Simulation summary

formula & space group & method & result \\
\hline
orthorhombic La$_{2}$Zn$_{5}$Al$_{3}$ & #72 & r2SCAN & resistivity × MFP, worst axis 17.6 ×10⁻¹⁶ Ω m² \\
rhombohedral Rb$_{3}$K$_{4}$NaBr$_{8}$ & #166 & r2SCAN+rVV10 & E_above_hull 21 meV atom⁻¹; atomisation energy per atom 3.14 eV atom⁻¹; calculated density 3.11 g/cc \\
tetragonal KLiBeS$_{2}$ & #119 & HSE06 & calculated E$_{gap}$ 4.20 eV \\
PdAgSn & P4/nmm & r2SCAN & electric field gradient V$_{zz}$ at Sn -7.60 ×10²¹ V/m²; (V$_{xx}$ − V$_{yy}$)/V$_{zz}$ at the Sn site 0.00 \\